First-principles data

According to PBEsol, Sc3InO (Pm-3m) has a logarithmic mean energy of the phonons that couple of 26.0 meV and a product of λ and the phonons' mean square energy of 251 meV².
At the r2SCAN+rVV10 with independent particles and HSE06's gap level, triclinic SrSbBr2F5 (P-1) shows an electronic permittivity by independent particles of 3.76, a spread of the onset of absorption between polarisations of 0.30 eV, a limiting solar efficiency of a film 500 nm thick of 10.8 % and an absorption coefficient at 589 nm of 0.00 per μm.
According to PBE0, tetragonal K2Pd(CN)4 (I41/amd) has a computed least direct gap of 6.58 eV and a density of 2.23 g/cm³.
At the HSE06+D3 level, tetragonal MgCdS2 (magnesium cadmium sulfide) (P-4m2) shows a net moment of 0.00 μB/atom.
According to r2SCAN+rVV10, monoclinic K2AgVO5 (potassium silver vanadium oxide) (P21/m) has a density of 3.36 g/cm³, an energy above competing phases of 59 meV/atom and a cohesive energy of 4.48 eV/atom.
At the r2SCAN level, ScMoTc2 (Fm-3m) shows a volume of 15.6 Å³/atom.
At the r2SCAN level, SrSn2As2 (P-3m1) shows a density of 5.27 g/cm³, an energy above competing phases of 38 meV/atom and a cohesive energy of 3.41 eV/atom.
At the r2SCAN+rVV10 level, hexagonal BaHfAs2 (barium hafnium arsenide) (P63/mmc) shows a density of 7.43 g/cm³, an energy above competing phases of -36 meV/atom, a cohesive energy of 5.05 eV/atom and a states at Fermi level of 0.15 per eV per atom.
According to HSE06, cubic TlF (thallium fluoride) (Fm-3m) has a computed least direct gap of 3.02 eV.
At the r2SCAN+rVV10 level, orthorhombic KNaLuF5 (potassium sodium lutetium fluoride) (C2221) (remark: without LO-TO splitting) shows a top optical phonon of 480 cm-1.
According to r2SCAN, monoclinic Na5Ir2(HF2)F10 (C2) (no spin) has a density of 4.69 g/cm³ and a cohesive energy of 3.89 eV/atom.
At the r2SCAN level, monoclinic KSr3BiO6 (potassium strontium bismuth oxide) (C2) shows an energy of formation of -2.19 eV/atom.